We ran HSE06 on a pair made of hafnium-site calcium and hafnium-site tantalum (Ca_Hf–Ta_Hf) in monoclinic HfO2 (No. 14) (in its lowest form at each charge) (remark: the pair may not be bound; the supercell may bias an open shell's anisotropy; a charge isn't stable at this strain; not checked against measurements) and found that its change in formation energy at a hydrostatic volume change of -1.5% (charge -3, Fermi level at the valence band top) is 235 meV.
We ran HSE06 on a pair made of aluminum-site calcium and aluminum-site hafnium (Ca_Al–Hf_Al) in AlN (in its lowest form at each charge) (remark: not checked against measurements) and found that its change in formation energy at a hydrostatic volume change of -1.5% (charge -1, Fermi level at the valence band top) is 439 meV, its change in formation energy at a hydrostatic volume change of +1.5% (charge -1, Fermi level at the valence band top) is -431 meV, its change in formation energy at -2% biaxial strain in the (001) plane (charge -1, Fermi level at the valence band top) is 1206 meV, its change in formation energy at +2% biaxial strain in the (001) plane (charge -1, Fermi level at the valence band top) is -1256 meV, its change in formation energy at -1% strain under uniaxial stress along [100] in the most favourable orientation (charge -1, Fermi level at the valence band top) is 211 meV and its change in formation energy at +1% strain under uniaxial stress along [100] in the most favourable orientation (charge -1, Fermi level at the valence band top) is -232 meV.
We ran HSE06 on a pair made of selenium-site chlorine and zinc-site indium (Cl_Se–In_Zn) in ZnSe (in its lowest form at each charge) (remark: not checked against measurements) and found that its change in formation energy at a hydrostatic volume change of -1.5% (charge 0) is 70 meV, its change in formation energy at a hydrostatic volume change of +1.5% (charge 0) is -76 meV, its change in formation energy at -2% biaxial strain in the (001) plane in the most favourable orientation (charge 0) is -93 meV, its change in formation energy at +2% biaxial strain in the (001) plane in the most favourable orientation (charge 0) is -157 meV, its change in formation energy at -1% strain under uniaxial stress along [110] in the most favourable orientation (charge 0) is -55 meV and its change in formation energy at +1% strain under uniaxial stress along [110] in the most favourable orientation (charge 0) is -48 meV.
We ran HSE06 on C on Si's site next to S on C's site in 4H-SiC (P63mc) (in its lowest form at each charge) (remark: not checked against measurements) and found that its change in formation energy at a hydrostatic volume change of -1.5% (charge 0) is 28 meV, its change in formation energy at a hydrostatic volume change of +1.5% (charge 0) is -31 meV, its change in formation energy at -2% biaxial strain in the (001) plane (charge 0) is 165 meV, its change in formation energy at +2% biaxial strain in the (001) plane (charge 0) is -232 meV, its change in formation energy at -1% strain under uniaxial stress along [100] in the most favourable orientation (charge 0) is -62 meV and its change in formation energy at +1% strain under uniaxial stress along [100] in the most favourable orientation (charge 0) is -95 meV.
When Ge on Al's site next to Mg on Al's site in alpha-Al2O3 (R-3c) (in its lowest form at each charge) is calculated with HSE06 (remark: not checked against measurements), the change in formation energy at a hydrostatic volume change of -1.5% (charge 0) is 128 meV, the change in formation energy at a hydrostatic volume change of +1.5% (charge 0) is -126 meV, the change in formation energy at -2% biaxial strain in the (001) plane (charge 0) is 290 meV, the change in formation energy at +2% biaxial strain in the (001) plane (charge 0) is -288 meV, the change in formation energy at -1% strain under uniaxial stress along [100] in the most favourable orientation (charge 0) is 50 meV and the change in formation energy at +1% strain under uniaxial stress along [100] in the most favourable orientation (charge 0) is -51 meV.
When a pair made of lanthanum-site calcium and an oxygen-site vacancy (Ca_La–V_O) in rhombohedral LaAlO3 (in its lowest form at each charge) is calculated with HSE06 (remark: rough, as the host's stress is far from linear; not checked against measurements), the change in formation energy at a hydrostatic volume change of -1.5% (charge +1, Fermi level at the valence band top) is -53 meV, the change in formation energy at a hydrostatic volume change of +1.5% (charge +1, Fermi level at the valence band top) is 42 meV, the change in formation energy at +2% biaxial strain in the (001) plane (charge +1, Fermi level at the valence band top) is 126 meV, the change in formation energy at -1% strain under uniaxial stress along [100] in the most favourable orientation (charge +1, Fermi level at the valence band top) is 60 meV and the change in formation energy at +1% strain under uniaxial stress along [100] in the most favourable orientation (charge +1, Fermi level at the valence band top) is 34 meV.
We ran HSE06 on a pair made of a substitutional selenium atom and a substitutional tellurium atom (Se_Si–Te_Si) in Si (in its lowest form at each charge) and found that its change in formation energy at a hydrostatic volume change of -1.5% (charge +2, Fermi level at the valence band top) is 169 meV, its change in formation energy at a hydrostatic volume change of +1.5% (charge +2, Fermi level at the valence band top) is -166 meV, its change in formation energy at -2% biaxial strain in the (001) plane in the most favourable orientation (charge +2, Fermi level at the valence band top) is 446 meV, its change in formation energy at +2% biaxial strain in the (001) plane in the most favourable orientation (charge +2, Fermi level at the valence band top) is 32 meV, its change in formation energy at -1% strain under uniaxial stress along [110] in the most favourable orientation (charge +2, Fermi level at the valence band top) is 172 meV and its change in formation energy at +1% strain under uniaxial stress along [110] in the most favourable orientation (charge +2, Fermi level at the valence band top) is -29 meV.
When a pair made of gallium-site boron and gallium-site beryllium (B_Ga–Be_Ga) in GaN (in its lowest form at each charge) is calculated with HSE06 (remark: not checked against measurements), the change in formation energy at a hydrostatic volume change of -1.5% (charge 0) is -309 meV, the change in formation energy at a hydrostatic volume change of +1.5% (charge 0) is 291 meV, the change in formation energy at -2% biaxial strain in the (001) plane (charge 0) is -802 meV, the change in formation energy at +2% biaxial strain in the (001) plane (charge 0) is 724 meV, the change in formation energy at -1% strain under uniaxial stress along [100] in the most favourable orientation (charge 0) is -135 meV and the change in formation energy at +1% strain under uniaxial stress along [100] in the most favourable orientation (charge 0) is 126 meV.
We ran HSE06 on a pair made of oxygen-site carbon and gallium-site germanium (C_O–Ge_Ga) in monoclinic Ga2O3 (in its lowest form at each charge) (remark: not checked against measurements) and found that its change in formation energy at a hydrostatic volume change of -1.5% (charge +1, Fermi level at the valence band top) is 68 meV, its change in formation energy at a hydrostatic volume change of +1.5% (charge +1, Fermi level at the valence band top) is -67 meV, its change in formation energy at -2% biaxial strain in the (001) plane (charge +1, Fermi level at the valence band top) is 475 meV, its change in formation energy at +2% biaxial strain in the (001) plane (charge +1, Fermi level at the valence band top) is -351 meV, its change in formation energy at -1% strain under uniaxial stress along [100] (charge +1, Fermi level at the valence band top) is 98 meV and its change in formation energy at +1% strain under uniaxial stress along [100] (charge +1, Fermi level at the valence band top) is -93 meV.